DFT results

Cu10Sn3 (P63/m) | r2SCAN+rVV10 | E<sub>form</sub> 0.01 eV per atom
Cu-Zn compound Cu<sub>6</sub>Zn (R-3, #148), (10-11) face, 4.2 Å thick | DFT-PBEsol | vacuum work function 4.35 eV
Mg-Sc-Cu compound Mg<sub>2</sub>Sc<sub>2</sub>Cu (I4/mmm, #139), neutral V<sub>Mg</sub> center, pure-element reservoirs, 25-atom supercell | hybrid DFT (HSE06) (remark: doubtful: it includes the strain energy of another functional's geometry) | defect formation enthalpy ΔH<sub>f</sub> 1.37 eV
IrNi5 (C2/m) | DFT (r2SCAN) (remark: doubtful; without LO-TO splitting) | top zone-centre optical mode 277 cm⁻¹